Calculated properties

| compound | space group | system | theory | remark | result | observed |
|---|---|---|---|---|---|---|
| tetragonal CoFe2Ni2Pt | No. 99 | -2.4% (110) biaxial strain | DFT-HSE06 | doubtful: it relaxed to a cell whose proportions differ from the given one's by over 8% | atomic volume 12 Å³/atom | - |
| tetragonal ordered Cs0.5Rb0.5CaAs0.5Sb0.5 | No. 99 | - | r2SCAN+SOC | - | mixing enthalpy with respect to P4mm Cs2Ca2AsSb and P4mm Rb2Ca2AsSb 3.166 meV atom⁻¹ | - |
| Mg2CdHgZnTe5 | Cm | - | DFT-r2SCAN | - | m_e* 0.14 m₀ | - |
| monoclinic ordered Sr0.5Ca0.5AlSiO4F | No. 5 | under biaxial strain of -2.25% in the (010) plane, other dimensions fixed | DFT-r2SCAN | - | total (electronic + ionic) dielectric constant 9 | - |
| monoclinic Mo3Nb2Ta | No. 10 | - | SevenNet-0 (machine-learned potential) | - | lowest optical-branch frequency at the BZ center (negative for an imaginary mode) 66.39 1/cm | - |
| rhombohedral Cu2In4Ni | No. 166 | +1% (0001) biaxial strain | DFT-r2SCAN | - | lowest optical-branch frequency at the BZ center (negative for an imaginary mode) 71.85 1/cm | - |
| orthorhombic HfS4Sn | No. 30 | - | PET-OMAD-S (machine-learned potential) | - | incompressibility 82 GPa | - |
| trigonal HfPt3S8 | No. 164 | - | r2SCAN+rVV10 | - | calculated min. direct gap 1.226 eV | - |
| orthorhombic AlMoW | No. 42 | - | DFT-HSE06 | - | atomic volume 15 Å³/atom | - |
| monoclinic CaNbO6Sb | No. 8 | - | DFT-PBEsol | - | total (electronic + ionic) dielectric constant 14 | - |
| ReB2 | R-3m | -0.8% biaxial strain in the (10-10) plane | DFT-PBEsol | - | lowest optical-branch frequency at the BZ center (negative for an imaginary mode) 91.00 1/cm | - |
| orthorhombic Ag5Ca3La3Mg | No. 44 | - | HISS | - | calculated E_g 0.0 eV | - |
| tetragonal AgInSn | No. 131 | - | DFT-PBEsol | - | incompressibility 64 GPa | - |
| orthorhombic InMgNiSc2 | No. 63 | - | r2SCAN+rVV10 | doubtful: the cell and its end members may not have kept one structure | mixing enthalpy with respect to I4/mmm Mg2Sc2Ni and I4/mmm In2Sc2Ni -84.67 meV atom⁻¹ | - |
| orthorhombic BaBiCdK2Sb | No. 24 | - | DFT-PBEsol | - | crystal density 4.685 g/cm³; average nearest-neighbour interatomic distance 3.337 Å; unit cell dimension a 7.381 Å; lattice parameter b 7.389 Å; lattice parameter c 17.12 Å; ⟨d⟩ from the Ba site to its 12 NNs 3.652 Å | - |
| monoclinic tin(II) bromide | No. 12 | -1.5% uniaxial deformation along [100] | DFT-HSE06 | - | calculated E_g 2.4 eV | unstrained SnBr2 (Pnma): band gap = 3.4 eV |